First-principles data

monoclinic Ag₂BiTlSe₄ in C2/m was studied in GGA-PBEsol, where its heat of formation equals -0.21 eV/atom.

Within MS-PBEl, orthorhombic ZrTiIr in Imma (remark: doubtful: it includes the strain energy of another functional's geometry) is found to have a heat of formation of -0.81 eV/atom.

trigonal CoCuSn₂ in P3̄m1 was studied in r²SCAN, where its heat of formation equals 0.06 eV/atom.

Within MACE-MPA-0 (machine-learned potential), trigonal CuPt₄Ag₃ in P3m1 is found to have a heat of formation of 0.02 eV/atom.

monoclinic FeAg₂CuO₄ in P2/m was studied in GGA-PBEsol, where its heat of formation equals -0.72 eV/atom.

Within GGA-PBEsol, hexagonal Pt₂Zn₄AlSi in P6̄m2 is found to have a heat of formation of -0.44 eV/atom.

tetragonal Zr₄W in I4/m was studied in PET-OMat-S (machine-learned potential), where its heat of formation equals 0.07 eV/atom.

Within GGA-PBEsol, In4N2PSb in Amm2 is found to have a heat of formation of 0.17 eV/atom.

Within GGA-PBEsol, rhombohedral ordered Hg₀.₅Mg₀.₅S in R3m is found to have a heat of formation of -0.79 eV/atom.

SrCa2In4O9 in R32 was studied in MACE-MPA-0+D3(BJ) (machine-learned potential), where its heat of formation equals -2.25 eV/atom.

Within r²SCAN, orthorhombic La₃Cu in Pnma is found to have a heat of formation of -0.07 eV/atom.

EuS2 in P21/c was studied in GGA-PBEsol, where its heat of formation equals -1.60 eV/atom.

Within MACE-MPA-0 (machine-learned potential), rhombohedral V₂WFe₂ in R3̄m is found to have a heat of formation of 0.00 eV/atom.

Within DFT-LDA, NbCu7 in Fm-3m (remark: doubtful: it includes the strain energy of another functional's geometry) is found to have a heat of formation of 0.26 eV/atom.

Mg3CdSn2S6 in P4mm was studied in vdW-DF2 (remark: doubtful: it includes the strain energy of another functional's geometry), where its heat of formation equals -0.93 eV/atom.

monoclinic ordered In₀.₆Ga₀.₄Sb in C2/m was studied in r²SCAN, where its heat of formation equals 0.01 eV/atom.

ScCu5Sb in P4/mmm was studied in HSE, where its heat of formation equals 0.06 eV/atom.

tetragonal ordered Mg₀.₅Hg₀.₅PbAs₂ in I4̄ was studied in GAM, where its heat of formation equals 0.17 eV/atom.

orthorhombic ScHSSe in Cmc2₁ was studied in HSE06+D3(BJ) (remark: doubtful: it includes the strain energy of another functional's geometry), where its heat of formation equals -1.34 eV/atom.

tetragonal ordered Cd₀.₄Mg₀.₆Te in I4̄m2 was studied in GGA-PBEsol, where its heat of formation equals -0.64 eV/atom.

MgHg2SSe2 in Cmc21 was studied in mBEEF, where its heat of formation equals -0.62 eV/atom.

tetragonal Co₄Ga₃Pb in P4/mmm was studied in OFR2 (remark: doubtful: it includes the strain energy of another functional's geometry), where its heat of formation equals -0.01 eV/atom.

monoclinic tantalum diselenide in P2₁/c was studied in GGA-PBEsol, where its heat of formation equals -0.62 eV/atom.

tetragonal Ag₂CuPbSe₄ in I4̄ was studied in optB88-vdW (remark: doubtful: it includes the strain energy of another functional's geometry), where its heat of formation equals -0.08 eV/atom.

Zr2MoC2 in P4/mbm was studied in GGA-PBEsol, where its heat of formation equals -0.43 eV/atom.

rhombohedral ordered Cd₀.₂₅Zn₀.₇₅S₀.₅Te₀.₅ in R3m was studied in GGA-PBEsol, where its heat of formation equals -0.48 eV/atom.

rhombohedral ordered Sn₀.₆Si₀.₄ in R3m was studied in r²SCAN+rVV10 (remark: doubtful: it includes the strain energy of another functional's geometry), where its heat of formation equals 0.14 eV/atom.

Within r²SCAN, inverse Heusler Fe₂CoGe is found to have a heat of formation of -0.12 eV/atom.

Within GGA-PBEsol, trigonal KNaMnCl₆ in P312 is found to have a heat of formation of -1.37 eV/atom.

Within HSE, Ba4CoNi3Ga8 in Cm is found to have a heat of formation of -0.37 eV/atom.

CoRu5Sn6 in C2/m was studied in r²SCAN+rVV10, where its heat of formation equals -0.05 eV/atom.

Within MS0, monoclinic ZrTeS₄ in P2/m (remark: doubtful: it includes the strain energy of another functional's geometry) is found to have a heat of formation of -0.80 eV/atom.